* methylated amorphous SiO2 (a model of SiOCH), with 2.8 Si-CH3 and 1.4 OH per nm², H2 adsorbed on a full inhibitor layer of hexafluoroacetylacetone (enol) (bound by Hhfac + OH* → C5HO2F6* + H2O; 0.7 per nm²), 1.45 nm² cell: HSE06-D3(BJ)//r²SCAN+rVV10 (remark: r2SCAN+rVV10 missed its lab check on layers' densities and losses; one patch of a glass that a learned potential made; the slab may have a lower form) molecular adsorption energy (negative if bound) -0.07 eV
* W(110), with half a layer of O in threefold hollows (2×1), butanethiol adsorbed, 1.13 nm² cell: r²SCAN+rVV10 (remark: not checked against measurements) molecular adsorption energy (negative if bound) -1.39 eV
* bare Ru(0001), dicarbonyl(cyclopentadienyl)(ethyl)ruthenium adsorbed on a full inhibitor layer of aniline (bound by aniline → C6H6N* + ½ H2; 1.9 per nm²), less one molecule per cell,, 1.57 nm² cell: rev-vdW-DF2//r²SCAN+rVV10 (remark: not checked against measurements) molecular adsorption energy (negative if bound) -2.71 eV
* amorphous HfO₂ surface with an OH density of 6.7 nm⁻², H2O adsorbed on a full inhibitor layer of trimethoxy(propyl)silane (bound by Si(nPr)(OMe)3 + H* → SiC5H13O2* + CH4O; 2.5 per nm²), 1.19 nm² surface unit cell: HSE06-D3(BJ)//r²SCAN+rVV10 (remark: r2SCAN+rVV10 missed its lab check on layers' densities and losses; one patch of a glass that a learned potential made) molecular adsorption energy (negative if bound) -0.58 eV
* amorphous Si3N4 with 4.3 NH2 and 4.3 NH per nm², bis(ethylbenzene)molybdenum adsorbed on a full inhibitor layer of butanal (bound by butanal → C4H8O*; 0.9 per nm²), 1.16 nm² cell: r²SCAN+rVV10 (remark: not checked against measurements; crowded by its periodic images; one patch of a glass that a learned potential made; the slab has a lower form) molecular adsorption energy (negative if bound) -1.11 eV
* TiN(111) with a full monolayer of O at the next-layer N lattice sites and 1/3 ML H bonded to O, tricarbonyl(trimethylenemethane)ruthenium adsorbed, 0.93 nm² surface unit cell: r²SCAN+rVV10 (remark: not checked against measurements) molecular adsorption energy (negative if bound) -0.73 eV
* amorphous Al₂O₃ surface with an OH density of 7.2 nm⁻², HfCl4 adsorbed on a full inhibitor layer of aniline (bound by aniline + OH* → C6H6N* + H2O; 4.5 per nm²), less one molecule per cell,, 1.11 nm² surface unit cell: rev-vdW-DF2//r²SCAN+rVV10 (remark: not checked against measurements; one patch of a glass that a learned potential made; the slab has a lower form) molecular adsorption energy (negative if bound) -1.10 eV